First-principles data

formula, system, theory, remark, result
gas-phase reaction Ir(MeCp)(CO)2 → Ir(CO)2 + MeCp, -, PBE0-D3(BJ), not checked against measurements; spin-orbit coupling is treated only roughly, DH_298 (bond dissociation enthalpy) 386.8 kJ/mol; ΔS_rxn at 298 K and 1 bar 186 J/(mol K)
gas-phase reaction IrCl(cod) → Ir(cod) + Cl, "cod: 1,5-cyclooctadiene", ωB97M(2)//PBE0-D3(BJ), not checked against measurements, DH_298 (bond dissociation enthalpy) 460.9 kJ/mol